{"formula": "monoclinic HfO2 (-111) surface after fluorination (18.3 × 10¹⁴ F atoms/cm²)", "case": "S atom (bonded to 2 H, and to Hf of the surface) of intact adsorbed H2S, 0.76 nm⁻² coverage", "xc": "PBEsol ΔSCF on r²SCAN+rVV10 geometries", "remark": "not checked against measurements; the surface is metastable, as it has a lower form; a bond of the surface opens", "S 2p3/2 chemical shift referenced to the sulfur atom bonded to 2 H in the free H2S molecule [eV]": 0.21}